{"formula": "GeSb2SeTe3", "case": "nanosheet", "xc": "rSCAN", "remark": "doubtful", "E_vac − E_CBM [eV]": 4.93}
{"formula": "WSSe", "case": "sheet", "xc": "HSEsol", "remark": "doubtful", "E_vac − E_CBM [eV]": 3.42}
{"formula": "cadmium chloride", "case": "nanosheet, uniaxial strain of +3% in the sheet plane, transverse to the shortest primitive vector, no Poisson relaxation", "xc": "DFT-PBEsol", "E_vac − E_CBM [eV]": 4.00}
{"formula": "gallium(II) sulfide", "case": "nanosheet", "xc": "rev-vdW-DF2", "remark": "doubtful: the cell isn't fully relaxed", "E_vac − E_CBM [eV]": 3.97}
{"formula": "ZrNCl", "case": "sheet, +1.2% biaxial strain in its plane", "xc": "revPBE", "E_vac − E_CBM [eV]": 4.69}
{"formula": "BiAsSe2Te", "case": "nanosheet", "xc": "DFT-PBE", "remark": "doubtful", "E_vac − E_CBM [eV]": 4.85}
{"formula": "CPH6F", "case": "nanosheet", "xc": "HSE06@PBE", "remark": "doubtful", "E_vac − E_CBM [eV]": 2.43}
{"formula": "SnPtS2Se2", "case": "sheet, +2.4% biaxial strain in its plane", "xc": "PW91", "E_vac − E_CBM [eV]": 4.72}